DFT results

compound	space group	system	method	remark	result
(2×1)-reconstructed Si$_{0.5}$Ge$_{0.5}$(100) with each dimer atom capped by a single H	-	O atom (bonded to O, and to Si of the surface; one of 2 alike) of intact adsorbed O3, 0.82 nm⁻² coverage	PBEsol ΔSCF on r²SCAN+rVV10 geometries	not checked against measurements; one random arrangement of the alloy; at best metastable, as a reacted form is lower; a bond of the surface opens; less sure, as electrons probably drifted into a level that the hole pulls down	O 1s core-level shift (CLS) from O bonded to O in the free O$_{3}$ molecule -4.72 eV
amorphous oxide with a metal composition of In:Ga:Zn = 1:1:2	-	O atom (neighbours Zn at 1.96 Å (which has 4 O), Zn at 1.98 Å (4 O), Zn at 2.01 Å (4 O), In at 2.20 Å (6 O); 2.57 Å from the defect) at an O vacancy (charge 0; the missing O was bonded to 1 Ga and 3 Zn; nearest metals Ga at 1.4 Å, Zn at 1.7 Å, Zn at 2.0 Å, Zn at 2.2 Å and In at 2.9 Å)	r²SCAN ΔSCF	not checked against measurements; a learned potential made the glass	O 1s BE shift vs. mean O BE of the defect-free film -0.14 eV
amorphous indium zinc oxide with an atomic In:Zn ratio of 1:3	-	O atom (neighbours Zn at 1.85 Å (which has 4 O), Zn at 1.86 Å (4 O), In at 2.02 Å (6 O); 3.45 Å from the defect) at an O vacancy (charge +2; the missing O was bonded to 4 Zn; nearest metals Zn at 2.4 Å, Zn at 2.5 Å, Zn at 2.6 Å, Zn at 2.6 Å and Zn at 3.3 Å)	HSE06 ΔSCF on r²SCAN geometries	not checked against measurements; a learned potential made the glass; includes a lasting rearrangement of the glass; without the cell's charged background, about 0.2 eV higher per unit of positive charge	O 1s BE shift vs. mean O BE of the defect-free film -0.62 eV
monoclinic HfO$_{2}$	-	hafnium vacancy (V$_\text{Hf}$), charge -4, atom: O with 2 Hf at 1.93 to 1.99 Å, 2.1 Å from the defect	PBEsol ΔSCF on r²SCAN geometries	such values missed their lab check	O 1s XPS chemical shift vs. the equivalent site in the defect-free crystal -1.74 eV; O 1s core-level shift with respect to the site-averaged pristine bulk value -1.98 eV
a-Al$_{2}$O$_{3}$-coated a-In$_{3}$GaZn$_{2}$O$_{8}$	-	O atom (bonded to 2 Al at 1.73 to 1.74 Å with an angle of 138°; 4.9 Å from the defect's centre; 1.8 Å into the amorphous Al2O3 from the interface) at an O vacancy (charge +2; 2.8 Å into the amorphous In3GaZn2O8 from the interface) in a stack	HSE06 ΔSCF	atoms' shifts narrowly missed their lab check; one small model of the interface; includes a wider rearrangement of the stack; atoms move off their sites; includes this model's interface dipole	O 1s binding energy shift relative to the average inside the defect-free amorphous In$_{3}$GaZn$_{2}$O$_{8}$ 0.48 eV
α-cristobalite SiO$_{2}$(101) with OSiMe3 and OH coverages of 2.4 and 2.4 nm⁻²	-	O atom (in C5H2F6O2; bonded to C, and to Si of the surface; accepting an H bond from O) of reacted hexafluoroacetylacetone (enol) (turned into C6H5F6O2 (with CH3 from the slab, on Si)), 0.61 nm⁻² coverage	PBEsol ΔSCF on r²SCAN+rVV10 geometries	not checked against measurements; one of several forms of this termination; other products may be lower	core-level O 1s binding-energy shift (relative to O bonded to C in gaseous Hhfac) -1.56 eV
diamond cubic Si	Fd-3m	C on Si's site next to interstitial O, charge 0, atom: O with 2 Si at 1.61 to 1.63 Å, part of the defect	r²SCAN ΔSCF	such values missed their lab check; one k-point can split like atoms by about 0.3 eV	O 1s core-level shift with respect to the oxygen interstitial in the 0 charge state 0.16 eV; initial-state term of ΔE$_{B}$(O 1s) (reference: interstitial O, defect charge 0) 0.18 eV; final-state relaxation contribution to the O 1s BE shift (reference: O interstitial at charge 0) -0.02 eV
amorphous In-Ga-Zn oxide (In:Ga:Zn = 3:1:2)	-	O atom (of a hydroxyl; neighbours Zn at 2.08 Å (which has 5 O), In at 2.27 Å (6 O), In at 2.31 Å (4 O); H at 0.976 Å; 0.98 Å from the defect) at interstitial H (charge -1; as a hydroxyl; nearest metals Zn at 2.3 Å, In at 2.4 Å, In at 2.7 Å, In at 2.8 Å and In at 3.0 Å)	HSE06 ΔSCF on r²SCAN geometries	a learned potential made the glass; metals trap two of the electrons, and in HSE06 such forms are almost never as stable as charge +1; includes a lasting rearrangement of the glass; without the cell's charged background, about 0.2 eV higher per unit of positive charge	O 1s BE shift vs. mean O BE of the defect-free film 1.80 eV
amorphous indium gallium oxide with an atomic In:Ga ratio of 1:5	-	O atom (of a hydroxyl; neighbours Ga at 2.07 Å (which has 5 O), In at 2.24 Å (6 O), In at 2.26 Å (6 O); H at 0.978 Å; 0.98 Å from the defect) at interstitial H (charge +1; as a hydroxyl; nearest metals In at 2.4 Å, Ga at 2.5 Å, In at 2.6 Å, Ga at 3.0 Å and Ga at 3.4 Å)	HSE06 ΔSCF on r²SCAN geometries	a learned potential made the glass; without the cell's charged background, about 0.2 eV higher per unit of positive charge	O 1s BE shift vs. mean O BE of the defect-free film 1.15 eV
amorphous InGaZnO4 of low density (5.53 g/cm³)	-	O atom (neighbours Ga at 1.96 Å (which has 5 O), Zn at 1.96 Å (4 O), In at 2.17 Å (5 O), In at 2.22 Å (5 O); 2.54 Å from the defect) at interstitial H (charge -1; as H on metal; nearest metals In at 1.9 Å, In at 2.0 Å, Zn at 2.2 Å, Ga at 3.2 Å and Zn at 3.3 Å)	LAK ΔSCF on r²SCAN geometries	not checked against measurements; a learned potential made the glass; usually not the lowest form at this charge; without the cell's charged background, about 0.2 eV higher per unit of positive charge	O 1s BE shift vs. mean O BE of the defect-free film -0.10 eV
HfO2/SiO2 on Si(001)	-	O atom (bonded to 2 Si at 1.59 to 1.65 Å with an angle of 157°; 2.5 Å from the defect's centre; at the Si/SiO2 interface at the channel's upper face) at interstitial H (charge +1; 0.7 Å into the Si from the Si/SiO2 interface at the channel's upper face) in a stack	HSE06 ΔSCF	atoms' shifts narrowly missed their lab check; one small model of the interface	E$_{B}$(O 1s) − mean E$_{B}$(O 1s, interior of defect-free a-SiO$_{2}$ on the upper channel face) -0.13 eV
monoclinic Ga$_{2}$O$_{3}$	-	sulfur–oxygen defect pair (S$_\text{O}$–O$_\text{i}$), charge 0, on the O site with 3 Ga at 1.84 to 1.94 Å, atom: O with 1 S at 1.55 Å and 2 Ga at 1.97 Å, part of the defect	r²SCAN ΔSCF	such values missed their lab check	O 1s core-level shift with respect to the site-averaged pristine bulk value 0.67 eV; initial-state term of ΔE$_{B}$(O 1s) (reference: mean over O sites in the perfect lattice) 0.28 eV; final-state contribution to the O 1s core-level shift relative to the average over O sites in the perfect crystal 0.39 eV
amorphous indium gallium oxide with an atomic In:Ga ratio of 1:2	-	O atom (neighbours Ga at 1.83 Å (which has 4 O), In at 2.05 Å (5 O), In at 2.14 Å (6 O); 2.39 Å from the defect) at an O vacancy holding two H (charge 0; as two H on metals; the missing O was bonded to 4 Ga; nearest metals Ga at 1.6 Å, Ga at 2.1 Å, Ga at 2.3 Å, Ga at 2.3 Å and Ga at 3.2 Å)	LAK ΔSCF on r²SCAN geometries	not checked against measurements; a learned potential made the glass	O 1s BE shift vs. mean O BE of the defect-free film -0.12 eV
metal-insulator-metal structure with Ru(0001) electrodes and an amorphous HfO$_{2}$ dielectric	-	O atom (bonded to 2 Hf at 2.04 to 2.25 Å and 2 Ru at 2.17 to 2.21 Å; 1.7 Å into the amorphous HfO2 from the electrode's outer plane) in a stack	PBEsol ΔSCF on r²SCAN geometries	atoms' shifts narrowly missed their lab check; one small model of the interface; the stack has a lower, rebuilt form; the shift's zero is unsure by a few tenths of an eV	O 1s core-electron binding energy shift (ΔCEBE), zeroed at the mean for amorphous HfO$_{2}$ lying 3 to 5.5 Å from the metal 0.02 eV; O 1s binding energy shift due to initial-state effects, relative to the mean over O atoms in the amorphous HfO$_{2}$ lying 3 to 5.5 Å from the metal 0.96 eV; screening contribution to the O 1s binding energy shift relative to the average at 3–5.5 Å from the metal in amorphous HfO$_{2}$ -0.94 eV
amorphous HfO2 and amorphous SiO2 between TiN(001) electrodes with 1.7 more O per nm²	-	added O atom (bonded to 6 Ti at 2.14 to 2.23 Å; 4.2 Å into the electrode from the electrode's outer plane against the amorphous HfO2) at O on N's site (4.2 Å into the electrode from the electrode's outer plane against the amorphous HfO2) in a stack	r²SCAN ΔSCF	atoms' shifts narrowly missed their lab check; one small model of the interface; the shift's zero is unsure by a few tenths of an eV; includes this model's interface dipole	ΔBE(O 1s) vs. the defect-free a-HfO$_{2}$ average at 3–5.5 Å from the metal 0.17 eV
a-Al$_{2}$O$_{3}$-coated a-SiO$_{2}$	-	O atom (bonded to 1 Si at 1.65 Å and 2 Al at 1.79 to 1.80 Å; 1.6 Å into the amorphous Al2O3 from the interface) in a stack	PBEsol ΔSCF on HSE06 geometries	atoms' shifts narrowly missed their lab check; one small model of the interface	O 1s binding energy shift relative to the average inside the amorphous Al$_{2}$O$_{3}$ 1.25 eV; initial-state component of the oxygen 1s chemical shift from the mean peak position inside the amorphous Al$_{2}$O$_{3}$ 0.90 eV; electronic relaxation contribution to the O 1s BE shift from the average over interior oxygen atoms of the amorphous Al$_{2}$O$_{3}$ 0.35 eV